Task: estimate the r2SCAN+rVV10 result for C13H14BrNO3 (C2).
Answer: electron effective mass along the b axis 2.1 m_e, me* at 3° from c 2.8 m_e and CB effective mass me* at 3° from the a* direction 32 m_e